{"formula": "KAgF₆(112̄0) surface", "sg": "R3̄m", "case": "3.8 Å slab", "xc": "GW (G0W0 from r2SCAN)", "calculated lowest direct bandgap [eV]": 6.920}
{"formula": "Sc₃P₂", "sg": "Pnma", "case": "As-for-P substitution (8-fold site), x_As = 6.25%", "xc": "MS-PBEl", "DOS near EF (about ±0.4 eV) [states/eV per atom]": 0.672}
{"formula": "MgPb7Se8", "sg": "P-1", "case": "neutral Pb-on-Se antisite (site 3 of 4), 32-atom cell", "xc": "r2SCAN+rVV10", "net spin magnetic moment per cell [μB]": 2, "maximum atom-resolved spin moment [μB]": 0.445}
{"formula": "Ba4SeTe3", "sg": "Cmmm", "case": "neutral Te vacancy (site 2 of 2), 32-atom cell, from the pure elements", "xc": "DFT-r2SCAN", "remark": "doubtful", "formation energy [eV]": 4.52}
{"formula": "Sb₂AsS₂", "sg": "C2/m", "case": "Bi-for-As substitution, 1 of 6 replaced", "xc": "r2SCAN+D3(BJ)-ATM", "substitution energy E_sub [eV]": 0.26}
{"formula": "Mg2LaZnP3", "sg": "P63/mmc", "case": "Sb substituting for P (3-fold site), 1 in 18", "xc": "DFT-PBEsol", "calculated max. energy gap near EF [eV]": 0.448, "calculated E_gap (HOMO-LUMO) [eV]": 0.448}
{"formula": "In₂Al₂PSb₃", "sg": "Cm", "xc": "DFT-PBEsol", "lowest zone-center optical phonon frequency (negative if imaginary) [cm-1]": 39.42}
{"formula": "Au₃Cu", "case": "(0001) film, t_film ≈ 12 Å, surface ∥ parent {0001}_hex, Ag replacing the outermost Au", "xc": "DFT-HSE06", "work function φ [eV]": 4.68}
{"formula": "Mg₆Bi₂N(111) surface", "sg": "Fm3̄m", "case": "10.4 Å slab", "xc": "DFT-r2SCAN", "ionization potential (IP) [eV]": 3.48}
{"formula": "VNbCSn", "sg": "P-6m2", "case": "(11-20) surface, 7.9 Å film", "xc": "HSE12", "remark": "doubtful: it includes the strain energy of another functional's geometry", "surface energy γ [J/m2]": 2.05}
{"formula": "PdTl₂Cl₆(110) surface", "sg": "Fm3̄m", "case": "13.7 Å slab", "xc": "rev-vdW-DF2", "ionization potential (IP) [eV]": 7.34}
{"formula": "Sc₅Fe₂Cu", "sg": "Fmmm", "case": "Li-for-Cu substitution, 1 of 4 replaced", "xc": "DFT-r2SCAN", "DOS near EF (about ±0.4 eV) [states/eV per atom]": 1.085}
{"formula": "Ta₂Mo₄RuIr", "sg": "Pmmm", "xc": "DFT-r2SCAN", "Debye characteristic temperature from elastic data [K]": 385.3}
{"formula": "Mg₅Rh₆Sn(010) surface", "sg": "Cmmm", "case": "6.6 Å slab", "xc": "DFT-HSE06", "remark": "doubtful: it includes the strain energy of another functional's geometry", "surface energy γ [J/m2]": 1.75}
{"formula": "Mg₂Sc₂Cu(110) surface", "sg": "I4/mmm", "case": "4.6 Å slab", "xc": "DFT-PBEsol", "work function φ [eV]": 3.44}
{"formula": "hP12-WB₂", "case": "Co-for-W substitution, 1 of 16 replaced", "xc": "r2SCAN+rVV10", "remark": "doubtful", "substitution energy E_sub [eV]": 1.34}
{"formula": "AgSn₄Se₅(110) surface", "sg": "I4/m", "case": "13.0 Å slab", "xc": "DFT (LDA)", "DOS near EF (about ±0.2 eV) [states/eV per atom]": 0.357}
{"formula": "La₉Ga₄", "sg": "I4/m", "xc": "DFT-r2SCAN", "E_form [eV atom⁻¹]": -0.46}
{"formula": "Tl₂GeF₆(110) surface", "sg": "Fm3̄m", "case": "9.0 Å slab", "xc": "WC", "remark": "doubtful: it includes the strain energy of another functional's geometry", "surface energy γ [J/m2]": 0.14}
{"formula": "Ta₆S₁₁Br", "sg": "P31m", "case": "intermediate pair configuration", "xc": "HSE06+D3(BJ)", "DOS near EF (about ±0.4 eV) [states/eV per atom]": 0.434}
{"formula": "Ta₂V₂Cr₃W₅Mo₄", "sg": "I4̄2m", "xc": "MACE-MPA-0 (machine-learned potential)", "transverse acoustic velocity vT in polycrystalline form [km/s]": 2.716, "Debye characteristic temperature from elastic data [K]": 368.2}
{"formula": "Fe8Al2Si", "sg": "C2/m", "case": "(001) surface, 5.3 Å film", "xc": "DFT-PBEsol", "work function φ [eV]": 3.98}
{"formula": "Au6Zn8Ga", "sg": "R-3", "case": "(0001) surface, 10.7 Å film", "xc": "DFT-r2SCAN", "average nearest-neighbour interatomic distance [Å]": 2.571, "slab thickness between the outermost nuclei [Å]": 8.954, "shortest interatomic distance d_min [Å]": 2.543}
{"formula": "Ca₂IrSn₈", "sg": "P4/mmm", "case": "Y-for-Ca substitution, 1 of 8 replaced", "xc": "optB88-vdW", "remark": "doubtful: it includes the strain energy of another functional's geometry", "substitution energy E_sub [eV]": 0.16}
{"formula": "W5Cr", "sg": "C2/m", "case": "(110) surface, 8.9 Å film", "xc": "DFT (LDA)", "DOS near EF (about ±0.2 eV) [states/eV per atom]": 0.863}
{"formula": "CdHg₃S₂Te₂", "sg": "R3m", "xc": "MACE-MPA-0+D3(BJ) (machine-learned potential)", "B0 [GPa]": 43}
{"formula": "Ba₃Sr₂Ca", "sg": "Pm", "xc": "PET-OMAD-S (machine-learned potential)", "B0 [GPa]": 10}
{"formula": "Ta₂TiC₃", "sg": "Pmmm", "case": "N-for-C substitution (site 2 of 4), x_N = 4.17%", "xc": "DFT-r2SCAN", "lattice constant a [Å]": 3.127, "unit-cell parameter b [Å]": 4.415, "cell length c [Å]": 9.383, "average nearest-neighbor distance at the 6-coordinate dopant site [Å]": 2.259, "per-atom volume change ΔV/V0 [%]": -0.135}
{"formula": "ordered Si₃.₅Ge₁.₅C₂", "sg": "P1", "case": "P-for-C substitution (site 1 of 4), 1 of 8 replaced", "xc": "DFT-r2SCAN", "remark": "doubtful: it includes the strain energy of another functional's geometry", "substitution energy E_sub [eV]": 1.15}
{"formula": "Sn₂O₃", "case": "sheet", "xc": "DFT-r2SCAN", "electron affinity [eV]": 3.23}
{"formula": "CaMgCu", "sg": "P2₁/c", "case": "Li-for-Mg substitution, 1 of 8 replaced", "xc": "DFT-PBEsol", "substitution energy E_sub [eV]": 0.22}
{"formula": "CsCuSe", "sg": "Cmcm", "xc": "DFT (LDA)", "hole effective mass (harmonic mean over directions) [mₑ]": 0.586}